compound, theory, "temperature derivative of the energy gap near 300 K at constant lattice parameters, from r2SCAN lattice dynamics [meV/K]"
2H-YCuO2, r2SCAN meta-GGA, -0.645